{"formula": "ScAgP2S6", "sg": "P-31c, #163", "case": "2D slab, 1 monolayer", "xc": "DFT (r2SCAN)", "remark": "doubtful", "hole effective mass m_h* harmonically averaged over directions [mₑ]": 0.815}
{"formula": "InGaSe2", "sg": "Cm", "case": "sheet, 2 layers", "xc": "PBE+D3(BJ)", "remark": "doubtful", "hole effective mass m_h* harmonically averaged over directions [mₑ]": 2.902}
{"formula": "Be2AlGa3O8", "sg": "Pm, #6", "xc": "DFT (PBE)", "remark": "doubtful", "hole effective mass m_h* harmonically averaged over directions [mₑ]": 2.906}
{"formula": "AlCl3 (aluminium trichloride)", "sg": "C2/m, #12", "case": "2D slab, 4-layer stack", "xc": "PBE+D3(BJ)", "hole effective mass m_h* harmonically averaged over directions [mₑ]": 1.861}
{"formula": "In2ScGa3N6", "sg": "Cm, #8", "xc": "DFT-LDA", "hole effective mass m_h* harmonically averaged over directions [mₑ]": 0.425}
{"formula": "In3Ga3Al2P8", "sg": "C2, #5", "xc": "DFT (PBE)", "hole effective mass m_h* harmonically averaged over directions [mₑ]": 0.215, "mixing energy relative to Ga3AlP4 and In3AlP4 in the Pmm2 structure [meV per atom]": 7.888}
{"formula": "CsKB6H6", "sg": "F-43m, #216", "xc": "SCAN", "remark": "doubtful", "hole effective mass m_h* harmonically averaged over directions [mₑ]": 4.445}
{"formula": "ZnInGaTe4", "sg": "I-4, #82", "xc": "PW91", "hole effective mass m_h* harmonically averaged over directions [mₑ]": 0.195}
{"formula": "MgCoTi2O6", "sg": "R3, #146", "xc": "DFT (PBE)", "remark": "doubtful", "hole effective mass m_h* harmonically averaged over directions [mₑ]": 6.629}
{"formula": "KAgSb2S4", "sg": "C2, #5", "xc": "DFT (PBEsol)", "hole effective mass m_h* harmonically averaged over directions [mₑ]": 0.364, "maximum zone-centre vibrational frequency of the computational cell [cm⁻¹]": 320.4}
{"formula": "InGaTe5", "sg": "I-4, #82", "xc": "DFT (PBE)", "hole effective mass m_h* harmonically averaged over directions [mₑ]": 0.303}
{"formula": "Mg2SnSiN4", "sg": "Pc, #7", "xc": "rVV10", "remark": "doubtful", "hole effective mass m_h* harmonically averaged over directions [mₑ]": 1.998}